Crystal	Case	Theory	Remark	Result
formation of [Zr(C4H4O5)(OH)2(H2O)2] from [Zr(OH)4(H2O)2] and C4H6O5 in aqueous solution with release of 2 H2O	ligand, in any protonation state: L-malate	r2SCAN-D4/SMD//B3LYP-D4 with 12 explicit outer waters	not checked against measurements, and ωB97M-V/SMD's mean absolute error on binding constants is 2.5 log units	common logarithm of the reaction equilibrium constant at 25 °C 6.4
complex formation in water (C2H5NO2 + [Ge(OH)6]²⁻ → [Ge(C2H3NO2)(OH)4]²⁻ + 2 H2O)	ligand, in any protonation state: acetohydroxamate	ωB97M-V/SMD//B3LYP-D4 with 12 explicit outer waters plus a DLPNO-CCSD(T) correction found without them	not checked against measurements, and ωB97M-V/SMD's mean absolute error on binding constants is 2.5 log units	common logarithm of the reaction equilibrium constant at 25 °C 10.3
ligand exchange reaction [TiO(H2O)5]²⁺ + C6H6O → [Ti(C6H5O)(OH)(H2O)4]²⁺ + H2O in water	ligand, in any protonation state: phenolate	PBE0-D3(BJ)/SMD//B3LYP-D4 with no outer waters	not checked against measurements, and ωB97M-V/SMD's mean absolute error on binding constants is 9.3 log units	common logarithm of the reaction equilibrium constant at 25 °C -1.1
the aqueous equilibrium [Pt(NH3)(OH)4(H2O)] + NH3 ⇌ [Pt(NH3)2(OH)4] + H2O	-	LC-ωPBE-D3(BJ)/SMD//B3LYP-D4 with no outer waters	not checked against measurements, and ωB97M-V/SMD's mean absolute error on binding constants is 9.3 log units	common logarithm of the reaction equilibrium constant at 25 °C 13.9
aqueous ligand exchange reaction [WO3(C2H4NO2)(OH)]²⁻ + C2H5NO2 → [WO3(C2H4NO2)2]²⁻ + H2O	ligand, in any protonation state: glycinate	r2SCAN-D4/SMD//B3LYP-D4 with 12 explicit outer waters	not checked against measurements, and ωB97M-V/SMD's mean absolute error on binding constants is 2.5 log units	common logarithm of the reaction equilibrium constant at 25 °C -2.4
the aqueous equilibrium [Pt(OH)4(H2O)2] + C3H4N2 ⇌ [Pt(C3H4N2)(OH)4(H2O)] + H2O	ligand, in any protonation state: imidazole	PBE0-D3(BJ)/SMD//B3LYP-D4 with no outer waters	not checked against measurements, and ωB97M-V/SMD's mean absolute error on binding constants is 9.3 log units	common logarithm of the reaction equilibrium constant at 25 °C 12.1
formation of [WO(C6H6O7)(OH)(H2O)] from [WO(OH)3(H2O)2] and C6H8O7 in aqueous solution with release of 3 H2O	ligand, in any protonation state: citrate	ωB97M-V/C-PCM//B3LYP-D4 with no outer waters	not checked against measurements, and ωB97M-V/SMD's mean absolute error on binding constants is 9.3 log units	common logarithm of the reaction equilibrium constant at 25 °C 6.8
the aqueous equilibrium [Zr(OH)4(H2O)2] + C5H9NO4 ⇌ [Zr(C5H8NO4)(OH)3(H2O)] + 2 H2O	ligand, in any protonation state: L-glutamate	ωB97M-V/SMD//B3LYP-D4 with no outer waters	not checked against measurements, and ωB97M-V/SMD's mean absolute error on binding constants is 9.3 log units	common logarithm of the reaction equilibrium constant at 25 °C 9.0; ΔG°_rxn(25 °C) -51.2 kJ/mol
the aqueous equilibrium [TaO(OH)3(H2O)2] + C5H9NO2 ⇌ [Ta(C5H9NO2)(OH)5] + H2O	ligand, in any protonation state: L-prolinate	r2SCAN-D4/SMD//B3LYP-D4 with no outer waters	not checked against measurements, and ωB97M-V/SMD's mean absolute error on binding constants is 9.3 log units	common logarithm of the reaction equilibrium constant at 25 °C 3.4
aqueous ligand substitution [Ge(OH)5]⁻ + C6H6O → [Ge(C6H5O)(OH)4]⁻ + H2O	ligand, in any protonation state: phenolate	LC-ωPBE-D3(BJ)/SMD//B3LYP-D4 with no outer waters	not checked against measurements, and ωB97M-V/SMD's mean absolute error on binding constants is 9.3 log units	common logarithm of the reaction equilibrium constant at 25 °C 0.1
the aqueous equilibrium [TaO(C3H2O4)(OH)2(H2O)]⁻ + C3H4O4 ⇌ [Ta(C3H2O4)(C3H3O4)(OH)3]⁻ + H2O	ligand, in any protonation state: malonate	r2SCAN-D4/SMD//B3LYP-D4 with no outer waters	not checked against measurements, and ωB97M-V/SMD's mean absolute error on binding constants is 9.3 log units	common logarithm of the reaction equilibrium constant at 25 °C 5.3
aqueous ligand substitution [WO3(OH)]⁻ + C2H4O3 → [WO2(C2H2O3)(OH)]⁻ + H2O	ligand, in any protonation state: glycolate	PBE0-D3(BJ)/SMD//B3LYP-D4 with no outer waters	not checked against measurements, and ωB97M-V/SMD's mean absolute error on binding constants is 9.3 log units	common logarithm of the reaction equilibrium constant at 25 °C 5.9
aqueous [WO3(H3SiO4)]⁻ + H4SiO4 ⇌ [WO2(H3SiO4)2(OH)]⁻	ligand, in any protonation state: silicate	DLPNO-CCSD(T)/CBS//B3LYP-D4 plus ωB97M-V/SMD solvation with no outer waters	not checked against measurements, and ωB97M-V/SMD's mean absolute error on binding constants is 9.3 log units	common logarithm of the reaction equilibrium constant at 25 °C -2.1
reaction [Hf(C5H7O2)(OH)3(H2O)] + C5H8O2 ⇌ [Hf(C5H7O2)2(OH)2(H2O)] + H2O in aqueous solution	ligand, in any protonation state: acetylacetonate	r2SCAN-D4/SMD//B3LYP-D4 with 12 explicit outer waters	not checked against measurements, and ωB97M-V/SMD's mean absolute error on binding constants is 2.5 log units	common logarithm of the reaction equilibrium constant at 25 °C 7.5
complex formation in water (C2H4O2 + [TiO(C2H3O2)(OH)3(H2O)]²⁻ → [TiO(C2H3O2)2(OH)2]²⁻ + 2 H2O)	ligand, in any protonation state: acetate	PBE0-D3(BJ)/SMD//B3LYP-D4 with no outer waters	not checked against measurements, and ωB97M-V/SMD's mean absolute error on binding constants is 9.3 log units	common logarithm of the reaction equilibrium constant at 25 °C 8.0